crystal, space group, functional, plasma frequency [eV], rms Fermi velocity [×10⁵ m/s], resistivity times mean free path [×10⁻¹⁶ Ω m²], lowest plasma frequency [eV], highest plasma frequency [eV], resistivity times mean free path along best axis [×10⁻¹⁶ Ω m²]
Ti2Ga3Al4, "C2/m, monoclinic", r2SCAN, 3.30, 4.10, 19.9, 2.99, 3.78, 16.4